Computed values

crystal & symmetry & case & functional & remark & E$_{vac}$ − E$_{VBM}$ [eV] \\
\hline
ordered In$_{0.75}$Ga$_{0.25}$Se & #8 & nanosheet, 2-layer slab & r²SCAN+D3(BJ) & doubtful & 5.74 \\
α-quartz germanium dioxide & #154 & (0001) face, 9.5 Å thick film & RPBE & - & 8.04 \\